Computed values

Calculations on Gd3CuO6 (P-1, no. 2) (temperature: 300) with r²SCAN+U yield a share of the heat-carrying phonons' scattering that is by four-phonon collisions at 300 K by the Boltzmann equation in r2SCAN+U of 17.6 % and a free path beyond which half of the heat is carried at 300 K by the Boltzmann equation in r2SCAN+U of 16.5 nm.

With r²SCAN+U, we obtain for LiIO3 (P6_3, no. 173) a share of the heat-carrying phonons' scattering that is by four-phonon collisions at 300 K by the Boltzmann equation in r2SCAN+U of 10.9 %.

With r²SCAN+U, we obtain for Ag2CuGeO4 (C2/m, no. 12) (temperature: 300) a share of the heat-carrying phonons' scattering that is by four-phonon collisions at 300 K by the Boltzmann equation in r2SCAN+U of 15.7 % and a free path beyond which half of the heat is carried at 300 K by the Boltzmann equation in r2SCAN+U of 27.1 nm.

With r²SCAN+U, we obtain for Ca2TaMoO6 (P2_1/c, no. 14) (temperature: 300, grain: 20) a share of the heat-carrying phonons' scattering that is by four-phonon collisions at 300 K by the Boltzmann equation in r2SCAN+U of 6.9 % and a free path beyond which half of the heat is carried at 300 K by the Boltzmann equation in r2SCAN+U of 40.0 nm.

With r²SCAN+U, we obtain for Gd2Ni2O5 (Cc, no. 9) (temperature: 300) a share of the heat-carrying phonons' scattering that is by four-phonon collisions at 300 K by the Boltzmann equation in r2SCAN+U of 4.0 % and a free path beyond which half of the heat is carried at 300 K by the Boltzmann equation in r2SCAN+U of 41.3 nm.

Calculations on CuTaO3 (C2/m, no. 12) with r²SCAN+U yield a share of the heat-carrying phonons' scattering that is by four-phonon collisions at 300 K by the Boltzmann equation in r2SCAN+U of 20.0 % and a rise in the lattice thermal conductivity in r2SCAN+U at 300 K with one isotope of each element of 0.17 %.